First-principles data

Boltzmann equation in r²SCAN+U gives KFePtO$_4$ in No. 59 (remark: without scattering by spins) a κ$_L$,max/κ$_L$,min (r2SCAN+U, 300 K) of 5.8, a r2SCAN+U phonon thermal conductivity at 300 K in the direction of poorest heat conduction of 2.40 W m-1 K-1 and an orientation-averaged phonon thermal conductivity at T = 300 K from r²SCAN+U Boltzmann transport calculations of 8.29 W m-1 K-1.

Boltzmann equation in r²SCAN+U predicts that Ga$_4$V$_2$O$_9$ in No. 165 (remark: without scattering by spins) has a κ$_L$,max/κ$_L$,min (r2SCAN+U, 300 K) of 1.6, a r2SCAN+U phonon thermal conductivity at 300 K in the direction of poorest heat conduction of 4.78 W m-1 K-1 and an orientation-averaged phonon thermal conductivity at T = 300 K from r²SCAN+U Boltzmann transport calculations of 5.78 W m-1 K-1.

Boltzmann equation in r²SCAN+U gives V$_2$SiO$_5$ in No. 70 (remark: without scattering by spins) a κ$_L$,max/κ$_L$,min (r2SCAN+U, 300 K) of 2.5, a r2SCAN+U phonon thermal conductivity at 300 K in the direction of poorest heat conduction of 6.87 W m-1 K-1 and an orientation-averaged phonon thermal conductivity at T = 300 K from r²SCAN+U Boltzmann transport calculations of 13.20 W m-1 K-1.